- one Zn atom on free-standing monolayer 1H-MoS2 with a 21.8° tilt boundary of pentagons and heptagons, with Mo-Mo bonds, at the transition state for passing through: r²SCAN+rVV10 (remark: the spin state depends on the k-mesh) Hirshfeld moment of Zn 0.00 μB, net spin moment 2 μB
- single Zn adatom on a free-standing pristine 1T-PtSe₂ monolayer, at the site of strongest binding: r²SCAN+rVV10 Hirshfeld moment of Zn 0.00 μB, net spin moment 0 μB